Calculated properties

formula & symmetry & system & method & remark & surface energy [J m⁻²] & lab value \\
\hline
In2PSb & P3m1 & (11-20) surface, 4.3 Å film & MACE-MPA-0 (machine-learned potential) & - & 0.33 & - \\
SrAg2 & Imma & (110) surface, 10.3 Å film & RPBE & doubtful: it includes the strain energy of another functional's geometry & 0.56 & - \\
trigonal BaSi2 & P-3m1 & (11-20) surface, 6.1 Å film & r²SCAN & - & 0.58 & - \\
(11-20) hcp platinum surface & - & 4.1 Å film & PET-OMat-S (machine-learned potential) & - & 1.79 & Pt (Fm-3m): mean surface energy 2.28 J/m² (at the melting point) \\
(010) ordered Sn0.5Si0.5O2 surface & Cmmm & 9.8 Å film & r²SCAN & doubtful: it includes the strain energy of another functional's geometry & 1.54 & - \\
(11-20) MgCdZnTe3 surface & P3m1 & 6.8 Å film & PBE & - & 0.25 & - \\
(110) L10 AuCu surface & P4/mmm & 12.3 Å film & LDA & doubtful: it includes the strain energy of another functional's geometry & 1.56 & - \\
(010) ordered NbAs0.5P0.5 surface & Imm2 & 3.4 Å film & PBE & - & 1.81 & - \\
Ga & Cmce & (010) surface, 11.5 Å film & PBE & doubtful: it includes the strain energy of another functional's geometry & 0.80 & Ga (Cmce): mean surface energy 0.77 J/m² (293 K) \\
(110) ordered Hf0.5Ti0.5C surface & P4/mmm & 11.2 Å film & rev-vdW-DF2 & doubtful: it includes the strain energy of another functional's geometry & 1.94 & - \\
(100) BaFe2PAs surface & I4mm & 7.8 Å film & revPBE & doubtful: it includes the strain energy of another functional's geometry & 1.22 & - \\
(100) ordered Hf0.5Ti0.5MoSi2 surface & C2/m & 18.8 Å film & r²SCAN & - & 2.24 & - \\